First-principles data

Task: estimate the HSE06 on r2SCAN geometries result for the recoil ejection of AlF2 from the surface of fluorinated α-Al2O3(0001), with 15.3 bridging F per nm², then modified (O replaced by 2 F: 1.5 per nm²) (AlF2 recoiling as a unit along the outward normal, bound to the surface by 3 Al–F bonds, its Al initially 1.10 Å below the uppermost atom, 1.37 nm² supercell at 0 K) (remark: not checked against measurements).
Answer: energy to remove a neutral AlF2 fragment to infinity without any relaxation 8.92 eV

Task: estimate the HSE06 on r2SCAN geometries result for the recoil ejection of HfCl2 from the surface of hydroxylated m-HfO2(-111) (terminal OH: 2.3 nm⁻², bridging OH: 2.3 nm⁻²) with 3.1 nm⁻² Cl replacing OH (outward kick normal to the surface on all of HfCl2 including shared ligands, 5 Hf-O and 3 Cl-Hf bonds to the surface, Hf 1.83 Å below the highest atom, A = 1.31 nm², T = 0 K) (remark: not checked against measurements).
Answer: energy to remove a neutral HfCl2 fragment to infinity without any relaxation 19.68 eV